[GGA-PBEsol] amorphous SiO2 with 4.1 OH/nm², band of the twist of CH2 bonded to C and Si (mixed with the rock of CH3 bonded to C; the lower in wavenumber of 2 such; one mode per cell) at the reacting site after the step O-H* + O-Si(nPr)Cl2* → (O)2Si(nPr)Cl* + HCl (earlier: Si(nPr)Cl3 binds at O-H and loses Cl as HCl), A_cell = 1.5 nm² (remark: not checked against measurements; one small patch, and a learned potential made the glass; the product may have lower forms): infrared intensity (per cell, field normal to the surface) = 1.1 km/mol